DFT results

r2SCAN predicts that substitutional iron on the gallium site in gallium nitride has a shortest Fe–N bond length, q = -1 of 2.01 Å and a Fe displacement from the ideal lattice site, charge state -1 of 0.01 Å.